First-principles data

Formula & Space group & Case & Theory & Result \\
\hline
Co4Ni2Zn2C & P4/mmm & - & r²SCAN & N(E) within ~0.4 eV of E$_F$ 0.594 states/eV per atom; spin polarization near E$_F$ -50.94 %; largest local spin magnetic moment μ$_{spin}$ 1.829 Bohr magnetons \\
orthorhombic Mg$_4$TiIn & Amm2 & - & vdW-DF & N(E) within ~0.4 eV of E$_F$ 0.785 states/eV per atom; spin polarization near E$_F$ 12.50 %; largest local spin magnetic moment μ$_{spin}$ 1.332 Bohr magnetons \\
trigonal Fe$_3$Co$_5$Pd$_2$ & P3m1 & - & HSE & N(E) within ~0.4 eV of E$_F$ 0.387 states/eV per atom; spin polarization near E$_F$ -42.06 %; largest local spin magnetic moment μ$_{spin}$ 3.297 Bohr magnetons \\
monoclinic ordered Hf$_{0.5}$Zr$_{1.5}$S$_3$ & C2/m & - & HISS & N(E) within ~0.4 eV of E$_F$ 0.339 states/eV per atom \\
tetragonal BaIn$_2$Sb & P4mm & point defect In$_{\mathrm{Ba}}$ (q = 0), periodic cell with 32 atoms & GGA-PBEsol & N(E) within ~0.4 eV of E$_F$ 0.282 states/eV per atom \\
tetragonal YCu$_6$Ge$_2$ & P4/mmm & point defect Pb$_{\mathrm{Ge}}$, 1 of 8 replaced & r²SCAN & N(E) within ~0.4 eV of E$_F$ 0.314 states/eV per atom \\
monoclinic Y$_4$SiSeS$_2$ & P2/m & point defect V$_{\mathrm{Se}}$ (q = 0), periodic cell with 32 atoms & r²SCAN & N(E) within ~0.4 eV of E$_F$ 0.336 states/eV per atom \\
tetragonal Sr$_3$Ir$_4$Ga$_4$ & I$\bar{4}$2m & point defect Sn$_{\mathrm{Ga}}$, 1 of 12 replaced & r²SCAN & N(E) within ~0.4 eV of E$_F$ 0.522 states/eV per atom \\
Nb4IrPd3Si4 & Pm & Ta substituting for Nb (site 3 of 4), 1 in 8 & r2SCAN+SOC & N(E) within ~0.4 eV of E$_F$ 0.489 states/eV per atom \\
cubic V$_2$MoMn & Fm$\bar{3}$m & point defect Ti$_{\mathrm{V}}$, 6.25% Ti doping & HSE12s & N(E) within ~0.4 eV of E$_F$ 0.617 states/eV per atom \\
Ca2MgAu4Ga3 & P-4m2 & neutral Au-on-Ga antisite (4-fold site), 30-atom cell & r2SCAN+SOC & N(E) within ~0.4 eV of E$_F$ 0.410 states/eV per atom \\
monoclinic Sc$_6$O$_5$ & C2/m & - & r²SCAN & N(E) within ~0.4 eV of E$_F$ 0.486 states/eV per atom \\